formula  case  method  remark  common logarithm of the net per-site reaction rate in s⁻¹ at 150 °C, competition from other reactions ignored  common logarithm of the net per-site reaction rate in s⁻¹ at 250 °C, competition from other reactions ignored  common logarithm of the net per-site reaction rate in s⁻¹ at 350 °C, competition from other reactions ignored
amorphous SiO2 with 4.1 OH per nm²  reaction O-H* + Hf(NMe2)4 → O-Hf(NMe2)3* + HNMe2 (Hf(NMe2)4 = tetrakis(dimethylamido)hafnium) at a full inhibitor layer of butanoic acid (bound by nPrCOOH + OH* → C4H7O2* + H2O; 3.4 per nm²), less one molecule per cell,, 1.45 nm² cell, gas at 10 Pa  transition-state theory on optB88-vdW//r2SCAN+rVV10  not checked against measurements; from a constrained structure, not a true saddle; one patch of a glass that a learned potential made; the slab has a lower form; the true top may be higher; with estimated vibrations  4.1  3.9  2.9